At the PBEsol on rescaled r2SCAN geometries level, a freestanding (101) thin film (t = 0.59 nm) of moly disilicide (MoSi2) in I4/mmm, #139 (atomic layers: 6, termination: Si on Mo (both surfaces), as-cut outer layer spacing: 0.99 Å, adsorbate: Cl (ordered, top surface), coverage: 7.4 atoms/nm², temperature: 300 K, current direction: [1-1-1]) (remark: not checked against measurements; the adsorbed atoms are so close that they probably repel and overlap) shows a ballistic conductance per unit width at E − EF = -0.2 eV of 2.29 G₀/nm, a ballistic conductance per unit width at E − EF = -0.1 eV of 2.60 G₀/nm, a ballistic conductance per unit width at E − EF = +0.1 eV of 2.65 G₀/nm and a ballistic conductance per unit width at E − EF = +0.2 eV of 2.26 G₀/nm.
According to PBEsol on rescaled r2SCAN geometries, a freestanding (110) thin film (t = 0.63 nm) of ruthenium monoaluminide (RuAl) in Pm-3m, #221 (slab of 3 atomic layers, ordered N adlayer (7.9 atoms/nm²) on the top surface, 300 K, transport along [001]) (remark: not checked against measurements) has a ballistic conductance per unit width of 6.64 G₀/nm, a specific ballistic conductance Gb/A of 0.814 ×10¹⁵ S/m², a ballistic conductance per unit area relative to bulk of 0.636, a fraction of bulk conductivity at the same constant scattering time of 0.369 and a ballistic conductance normalised by that of the bare film for the same transport direction of 0.751.
According to PBEsol on rescaled r2SCAN geometries, a freestanding (100) thin film (t = 1.35 nm) of iridium (Ir) in Fm-3m, #225 (7-layer slab at 300 K, current in the [001] direction) (remark: not checked against measurements) has a ballistic conductance per unit width at E − EF = -0.2 eV of 31.6 G₀/nm, a ballistic conductance per unit width at E − EF = -0.1 eV of 31.2 G₀/nm, a ballistic conductance per unit width at E − EF = +0.1 eV of 30.9 G₀/nm and a ballistic conductance per unit width at E − EF = +0.2 eV of 31.9 G₀/nm.
At the r2SCAN level, a free-standing 0.83 nm thick (111) film of Cu in Fm-3m (4 atomic layers, 300 K, current along [10-1]) (remark: not checked against measurements) shows a ballistic conductance per unit width of 13.2 G₀/nm, a specific ballistic conductance Gb/A of 1.23 ×10¹⁵ S/m², a ballistic conductance per unit area relative to bulk of 1.05 and a fraction of bulk conductivity at the same constant scattering time of 0.982.
At the PBEsol on rescaled r2SCAN geometries level, a freestanding (100) thin film (t = 0.71 nm) of cobalt disilicide (CoSi2) in Fm-3m, #225 (conduction along [011] at 300 K, ordered array of 7.1 chlorine adatoms per nm² on the upper face of 5 atomic layers ending in silicon on both sides) (remark: not checked against measurements) shows a ballistic conductance per unit width at E − EF = -0.2 eV of 7.54 G₀/nm, a ballistic conductance per unit width at E − EF = -0.1 eV of 6.92 G₀/nm, a ballistic conductance per unit width at E − EF = +0.1 eV of 7.30 G₀/nm and a ballistic conductance per unit width at E − EF = +0.2 eV of 7.82 G₀/nm.
According to PBEsol + non-self-consistent spin-orbit coupling on rescaled r2SCAN geometries, a freestanding (111) thin film (t = 2.28 nm) of molybdenum (Mo) in Im-3m, #229 (25-layer slab at 300 K, current in the [1-21] direction) (remark: not checked against measurements) has a ballistic conductance per unit width of 14.5 G₀/nm, a specific ballistic conductance Gb/A of 0.499 ×10¹⁵ S/m², a ballistic conductance per unit area relative to bulk of 0.394 and a fraction of bulk conductivity at the same constant scattering time of 0.151.
According to PBEsol on rescaled r2SCAN geometries, a freestanding (112) thin film (t = 0.45 nm) of tantalum monoarsenide (TaAs) in I4_1md, #109 (Ta-terminated upper face, dissimilar lower face, 4 atomic layers, I ∥ [1-10] at 300 K) (remark: not checked against measurements; gapped, so only thermal carriers conduct and the value is very unsure) has a ballistic conductance per unit width of 0.186 G₀/nm, a specific ballistic conductance Gb/A of 0.0322 ×10¹⁵ S/m², a ballistic conductance per unit area relative to bulk of 0.736 and a fraction of bulk conductivity at the same constant scattering time of 0.313.
At the PBEsol on rescaled r2SCAN geometries level, a freestanding (110) thin film (t = 0.61 nm) of nickel monoaluminide (NiAl) in Pm-3m, #221 (slab of 3 atomic layers, ordered H adlayer (8.6 atoms/nm²) on the top surface, 300 K, transport along [001]) (remark: not checked against measurements) shows a ballistic conductance per unit width at E − EF = -0.2 eV of 8.81 G₀/nm, a ballistic conductance per unit width at E − EF = -0.1 eV of 8.36 G₀/nm, a ballistic conductance per unit width at E − EF = +0.1 eV of 6.97 G₀/nm and a ballistic conductance per unit width at E − EF = +0.2 eV of 6.70 G₀/nm.
According to r2SCAN on rescaled PBEsol geometries, a freestanding (111) thin film (t = 1.36 nm) of platinum (Pt) in Fm-3m, #225 (6-layer slab at 300 K, current in the [10-1] direction) (remark: not checked against measurements) has a ballistic conductance per unit width of 31.3 G₀/nm, a specific ballistic conductance Gb/A of 1.78 ×10¹⁵ S/m², a ballistic conductance per unit area relative to bulk of 0.874 and a fraction of bulk conductivity at the same constant scattering time of 0.753.
According to PBEsol + non-self-consistent spin-orbit coupling on rescaled r2SCAN geometries, a freestanding (100) thin film (t = 0.95 nm) of elemental rhodium (Rh) in Fm-3m, #225 (5-layer slab at 300 K, current in the [001] direction) (remark: not checked against measurements) has a ballistic conductance per unit width of 21.6 G₀/nm, a specific ballistic conductance Gb/A of 1.77 ×10¹⁵ S/m², a ballistic conductance per unit area relative to bulk of 0.756 and a fraction of bulk conductivity at the same constant scattering time of 0.541.
According to PBEsol + non-self-consistent spin-orbit coupling on rescaled r2SCAN geometries, a freestanding (10-10) thin film (t = 0.76 nm) of tungsten monocarbide (WC) in P-6m2, #187 (C-terminated upper face, dissimilar lower face, 6 atomic layers, I ∥ [1-210] at 300 K) (remark: not checked against measurements; a lower magnetic state may have been missed; functionals differ widely on its moments) has a ballistic conductance per unit width at E − EF = -0.2 eV of 12.0 G₀/nm, a ballistic conductance per unit width at E − EF = -0.1 eV of 12.1 G₀/nm, a ballistic conductance per unit width at E − EF = +0.1 eV of 9.24 G₀/nm and a ballistic conductance per unit width at E − EF = +0.2 eV of 7.83 G₀/nm.
According to r2SCAN, a free-standing 0.23 nm thick (111) film of Al in Fm-3m (1 atomic layer, 300 K, current along [10-1]) (remark: not checked against measurements) has a ballistic conductance per unit width at E − EF = -0.2 eV of 6.19 G₀/nm, a ballistic conductance per unit width at E − EF = -0.1 eV of 6.41 G₀/nm, a ballistic conductance per unit width at E − EF = +0.1 eV of 6.44 G₀/nm and a ballistic conductance per unit width at E − EF = +0.2 eV of 6.32 G₀/nm.